First-principles data

Calculations on the reaction H2O(g) → OH* + H* (dissociative adsorption) at two top atoms that surface each other across a trough (bare Si and bare Si) on otherwise H-saturated Si(110) (surface cell area 1.25 nm²) with r²SCAN+rVV10 (remark: this method missed its lab check on barriers; no saddle was found) yield a ΔE‡ (from the start of the path) of 0.00 eV.
Calculations on the etch step (*O)2Si(OH)2 + H2O(g) → (*O)Si(OH)3 + *OH (H2O breaking the Si-O back bond) on α-quartz SiO2(0001) with 9.7 geminal silanols per nm² (1.44 nm² cell) with ωB97M-V//r²SCAN+rVV10 (remark: r2SCAN+rVV10 missed its lab check on barriers) yield an activation energy from the adsorbed state of 1.91 eV, an E$_{TS}$ relative to the separated reactants of 1.47 eV and a reverse barrier of 1.20 eV.